PBEsol predicts that a neutral W antisite on the Ti site (site 3 of 4) in rhombohedral Al$_2$WTi$_4$C$_3$ (R3m) (periodic cell with 40 atoms) has a density of states N(E) averaged over approximately E$_F$ ± 0.4 eV of 0.383 states/eV per atom.

r2SCAN predicts that monoclinic Ni$_4$PtFe (P2/m) has a density of states N(E) averaged over approximately E$_F$ ± 0.4 eV of 0.803 states/eV per atom, a spin polarization around the Fermi energy of -65.37 %, a G$_{VRH}$ of 100.3 GPa, a polycrystalline Young's modulus (Hill) of 260.7 GPa, a largest local magnetic moment (spin contribution) of 3.292 Bohr magnetons and a ν (Hill average) of 0.300.

r2SCAN predicts that orthorhombic thallic fluoride (Pnma) has a calculated direct band gap of 1.925 eV.

r2SCAN+rVV10 predicts that orthorhombic Al$_{10}$Ni$_3$CoTi$_2$ (Amm2) has a density of states N(E) averaged over approximately E$_F$ ± 0.4 eV of 0.343 states/eV per atom and an excess enthalpy over a mechanical mixture of I4/mmm TiNi$_2$Al$_5$ and I4/mmm TiCo$_2$Al$_5$ of 0.1 meV atom⁻¹.

r2SCAN predicts that the (001) surface of Pt6AuCu5 (Immm) (11.6 Å film) (remark: doubtful) has a density of states N(E) averaged over approximately E$_F$ ± 0.2 eV of 0.867 states/eV per atom.

r2SCAN+rVV10 gives monoclinic silicon(II) sulfide (C2/m) an a-axis lattice constant of 4.596 angstrom, a b-axis length of 11.75 angstrom, a unit cell dimension c of 3.948 angstrom, a ρ$_{calc}$ of 2.098 g/cm^3, a mean distance to the closest neighbouring atom of 2.160 angstrom and an average bond length from S to its 2 closest atoms of 2.160 angstrom. As measured, SiS (phase not stated) has a density of 1.853 g/cm³ (288 K).

HSE06 gives tetragonal europium hydride chloride (P4/nmm) a largest local magnetic moment (spin contribution) of 6.853 Bohr magnetons.

TASK predicts that a 2D form of Ga$_4$In$_2$Te$_5$Se (remark: doubtful) has an E$_{vac}$ − E$_{CBM}$ of 3.0 eV.